Ta2V4Ga3N3 (C2/c, monoclinic)
functional: r2SCAN
DOS at E_F with SOC: 0.43 per eV per atom

Y3Ni7Si4 (C2/m, monoclinic)
functional: r2SCAN
reflectance at 450 nm: 49 %
reflectance at 550 nm: 53 %
reflectance at 633 nm: 55 %
reflectance at 650 nm: 55 %

CaPdAg4 (F-43m, cubic)
functional: r2SCAN
DOS at the Fermi level: 0.26 per eV per atom

Y3Zr2Sb3 (P63/mcm, hexagonal)
functional: r²SCAN+rVV10
absorptive part of the interband relative permittivity at 0.5 eV: 36
absorptive part of the interband relative permittivity at 0.75 eV: 24
absorptive part of the interband relative permittivity at 1 eV: 23
absorptive part of the interband relative permittivity at 1.25 eV: 22
absorptive part of the interband relative permittivity at 1.5 eV: 19
absorptive part of the interband relative permittivity at 2 eV: 14

CaCu6Sn2 (P4/mmm, tetragonal)
functional: r2SCAN
V/N: 16.9 Å3/atom

Fr3BrF2 (Immm, orthorhombic)
functional: r²SCAN+rVV10
ΔE_f: -2.51 eV per atom

Ba2AgAu3Ge4 (P-4m2)
functional: r2SCAN
real relative permittivity (n² − k²) at 633 nm: -3.8
imaginary part of the dielectric constant at a wavelength of 633 nm: 12

Y2Si3 (Imm2)
functional: r2SCAN
DOS at the Fermi level: 0.26 per eV per atom

Li3BaFeN3 (R-3, rhombohedral)
functional: r2SCAN
hole eff. mass (ab plane): 13 m_e
c-axis hole effective mass: 2.4 m_e

Ti4V4Mo3 (C2/m, monoclinic)
functional: r2SCAN
average Bader charge of Ti: 0.85 e
average Bader charge of V: 0.06 e
average Bader charge of Mo: -1.21 e

CaYNi2Al4 (Amm2, orthorhombic)
functional: r2SCAN
lightness (L*): 76
redness (a*): 0.00
b* coordinate in CIELAB colour space: -2
metric chroma C*_ab: 2

CaB2Se6 (Cmce, orthorhombic)
functional: r²SCAN+rVV10
effective mass of electrons: 1.20 m_e

Ag2Bi2US6 (C2/m, monoclinic)
functional: HSE06
calculated minimum direct energy gap: 1.78 eV

Cs2Ce2CdS6 (C2/m, monoclinic)
functional: r²SCAN+rVV10
ΔE(VB1–VB2): 0.00 eV

silicon(IV) sulfide (SiS2) (P21/c, monoclinic)
functional: r²SCAN + SOC
VB spin splitting: 0.00 meV
valence-band spin-splitting coefficient α: 0.00 eV Å
SOC-induced conduction-band spin splitting: 0.00 meV
conduction band spin splitting parameter α_c: 0.00 eV Å

Ca3RhAg2 (Cmmm, orthorhombic)
functional: r2SCAN
electron occupation of the 4d subshell per rhodium atom: 9.0
E_F-referenced center of mass of the occupied Rh 4d partial DOS: -1.62 eV
electron occupation of the 4d subshell per silver atom: 9.9
E_F-referenced center of mass of the occupied Ag 4d partial DOS: -5.10 eV